DFT results

* InGaZnO4 (amorphous), O atom (bonded to 1 In, 1 Ga and 1 Zn; 3.32 Å from the defect) at interstitial H (charge -1; as a hydroxyl; nearest metals Zn at 2.4 Å, Ga at 2.5 Å, Ga at 2.5 Å, In at 2.7 Å and Zn at 3.2 Å): HSE06 on r2SCAN geometries (remark: such values missed their lab check; a learned potential made the glass; metals trap two of the electrons, and in HSE06 such forms are almost never as stable as charge +1; includes a lasting rearrangement of the glass) ¹⁷O NMR quadrupolar coupling parameter C_Q 4.88 MHz
* unsupported 6-cation-layer HfO2 (010) slab cleaved from the monoclinic P21/c phase, uncovered surfaces, 2×1 periodic cell: r2SCAN+rVV10 (remark: not checked against measurements) specific surface energy (mean of both faces) 1.79 J/m^2, ΔE_tot w.r.t. the bulk P21/c phase 492.0 meV per cation, vacuum-level difference ΔE_vac between the two sides (absolute value) 0.00 eV
* amorphous SiO2 surface with 1.4 free OH/nm², etch step (*O)2SiF2 + H2O(g) → (*O)SiF2(OH) + *OH (H2O breaking the Si-O back bond; once the site has reacted with 1 HF), cleavage of the 1.60 Å bond of the Si initially coordinated by F at 1.58 and 1.58 Å and O at 1.59 and 1.60 Å, cell area 1.45 nm²: r2SCAN+rVV10 (remark: one patch of a glass that a learned potential made; one site of one small amorphous model; the surface is metastable, as it has a lower form) Si-O distance at the transition state (a bond that the reaction forms) 1.80 Å, O-H distance at the transition state (a bond that the reaction forms) 1.12 Å, oxygen–hydrogen separation in the transition state for the bond that breaks 1.33 Å, silicon–oxygen separation in the transition state for the bond that breaks 1.78 Å, lower limit on the imaginary-mode frequency ν_i at the saddle point 895 cm-1
* HN(CH3)2 on the (110) surface of molybdenum: rev-vdW-DF2 nearest surface Mo distance from adsorbate N 2.33 Å, C–N bond distance in the adsorbate 1.48 Å
* the reaction Al(Me-amd)(CH3)* → Al(Me-amd)* + CH3* on Ru(0001), Me-amd: N,N'-dimethylacetamidinate: optB88-vdW//rev-vdW-DF2 (remark: the same calculation in rev-vdW-DF2 missed its lab check; no saddle, as the path falls straight to the products) proposed-path barrier height above the adsorbed initial state 0.52 eV
* the reaction SiF* + H* → HF* + Si* on Si-terminated Mo3Si(110): harmonic transition-state theory on r2SCAN+rVV10//rev-vdW-DF2 (remark: the same calculation in rev-vdW-DF2 missed its lab check on barriers) log10 of the forward rate constant in s⁻¹ at 200 °C, per site at unit coverages -6.6, log10 of the forward rate constant in s⁻¹ at 300 °C, per site at unit coverages -3.1, log10 of the forward rate constant in s⁻¹ at 400 °C, per site at unit coverages -0.6, log10 of the reverse reaction rate per site in s⁻¹ at unit coverages and 300 °C 4.8
* reaction Rh(CH3CH(CH2)CH3)F* → RhF* + CH3CH(CH2)CH3* on Al/Rh-terminated RhAl(110): r2SCAN+rVV10//rev-vdW-DF2 (remark: the same calculation in rev-vdW-DF2 missed its lab check; further bonds break past the saddle) transition-state energy relative to the adsorbed reactant 1.03 eV
* amorphous Al2O3 surface with OH at an areal density of 7.2 nm⁻², C atom (bonded to 3 H and C; one of 3 alike) of intact adsorbed tBuNH2, 0.90 nm⁻² coverage: PBEsol ΔSCF on r2SCAN+rVV10 geometries (remark: one small patch, and a learned potential made the glass; the surface is metastable, as it has a lower form) BE(C 1s) relative to E_vac of the surface prior to adsorption (single-line experimental calibration) 290.53 eV
* SiClCH3(ads) → SiCH3(ads) + Cl(ads) on Si-terminated C54-phase TiSi2(111): harmonic transition-state theory on RPBE//rev-vdW-DF2 log10(k_1/s⁻¹), forward step, T = 200 °C 8.6, log10(k_1/s⁻¹), forward step, T = 300 °C 9.3, log10(k_1/s⁻¹), forward step, T = 400 °C 9.9, log10 of the reverse reaction rate per site in s⁻¹ at unit coverages and 300 °C 11.0